Simulation summary

At the DFT-PBE level, Co$_3$NiSi$_4$ (space group R3, rhombohedral) (uniaxially strained by +3% along [1$\bar{1}$00]) shows a mean atomic volume of 11 Å^3/atom.
According to DFT-PBE, Ba$_2$O$_6$TaTi (space group P4/mmm, tetragonal) (shear strain of +1.12% between the [100] and [001] directions) has a theoretical E$_g$ of 0.0 eV.
According to DFT-PBEsol, BLiTe$_2$ (space group R3m, rhombohedral) has an average DOS within approximately ±0.2 eV of the Fermi level of 0.288 states/eV per atom and a ⟨v$_F$⟩ of 3.441 10⁵ m/s.
At the DFT-PBE level, TiSiO4 (space group Cmmm) (-1.5% biaxial strain in the (001) plane) shows a theoretical minimum direct energy gap of 1.169 eV.
At the SevenNet-0 (machine-learned potential) level, LuO$_8$ScTa$_2$ (space group P2, monoclinic) (uniaxially strained by +2.25% along [001]) shows a mean atomic volume of 12 Å^3/atom.
According to DFT-PBE, AlAs$_6$Ga$_2$In$_3$ (space group Cm, monoclinic) has a heat of formation of -0.3 eV/atom.
At the DFT-PBE level, CsHf$_2$O$_6$Sc (space group Amm2, orthorhombic) shows a heat of formation of -3.1 eV/atom.
According to DFT-PBEsol, Co2Pt3Ni3 (space group Pmmm) has a heat of formation of -0.1 eV/atom.
At the DFT-PBEsol level, CGa$_2$O (space group P$\bar{6}$m2, hexagonal) (cell parameters taken from Al$_2$CO) shows an average nearest-neighbour interatomic distance of 1.994 Å and an average Ga-site bond length (5 nearest neighbors) of 2.010 Å.
At the DFT (r2SCAN) level, Sn2ZrTiO6 (space group P4mm) shows a heat of formation of -2.6 eV/atom.
According to SevenNet-l3i5+D3(BJ) (machine-learned potential), Li2H2OS (space group Pm) has a heat of formation of -1.1 eV/atom.
At the DFT-PBE level, MoN$_2$Nb (space group P$\bar{6}$m2, hexagonal) (uniaxially strained by -1.6% along [0001]) shows a mean atomic volume of 10 Å^3/atom.